At the rev-vdW-DF2//r2SCAN+rVV10 level, the removal of one surface atom as RuF4(g) on F/Ru(10-10) with 26.2 F atoms nm⁻² adsorbed on the originally clean surface (0.92 nm² cell) (remark: not checked against measurements; a rebuilt layer, which a real surface needn't reach; an upper bound; its electronic state is in doubt) shows an E_rem, lowest value among the sites found, any ligands sourced from the surface of 1.95 eV. At the harmonic transition-state theory on r2SCAN+rVV10//rev-vdW-DF2 level, the reaction HCOOH* → HCOO* + H* on Mo(110) precovered with 10.7 CO per nm² (1.12 nm² cell) (remark: the same calculation in rev-vdW-DF2 missed its lab check on clean surfaces' barriers; any barrier to entering the layer is left out) shows a log10(reaction probability per collision from the gas) at 300 °C, site blocking by the layer ignored of -2.4. At the harmonic transition-state theory on r2SCAN+rVV10//rev-vdW-DF2 level, the reaction Si2H6* → 2 SiH3* on Si-terminated tetragonal WSi2(112) precovered with 4.0 N(CH3)2 per nm² (1.24 nm² cell) (remark: the same calculation in rev-vdW-DF2 missed its lab check on clean surfaces' barriers; DFT didn't follow the whole path) shows a log10 kf(200 °C) in s⁻¹ of -1.5, a log10 kf(300 °C) in s⁻¹ of 0.5, a log10 kf(400 °C) in s⁻¹ of 2.0, a log10(k_rev/s⁻¹) at 300 °C, per site at unit coverages of -4.1 and a log10(reaction probability per collision from the gas) at 300 °C, site blocking by the layer ignored of -12.0. According to rev-vdW-DF2, the Ir(acac)3* → Ir(acac)2* + acac* step on iridium (111) bearing 3.1 adsorbed C2H5 per nm² (1.61 nm² cell, acac: acetylacetonate) (remark: DFT didn't follow the whole path) has an Ir-O separation at the saddle point for the dissociating bond of 2.04 angstrom, a ν‡ (magnitude of the imaginary frequency, fixed slab) of 86 cm^-1, a transition-state net Bader charge of the adsorbate of -0.28 e and a zero-point energy correction to the forward activation energy of 0.00 eV.